DFT results

Formula	Space group	Case	Theory	Remark	Result
C8H7BrO2Ru	P-1	at 2 GPa	GW (G0W0@r2SCAN)	-	theoretical smallest direct gap 4.730 eV
TaW8	I4/mmm	-	vdW-DF-C09	doubtful: it includes the strain energy of another functional's geometry	formation energy -0.05 eV/atom
Ni₈Zn	I4/mmm	-	MACE-MPA-0 (machine-learned potential)	-	bulk modulus 190 GPa
Ta₄Zr	Fmmm	-	SevenNet-0 (machine-learned potential)	doubtful: it relaxed to a cell whose proportions differ from the given one's by over 8%	formation energy 0.07 eV/atom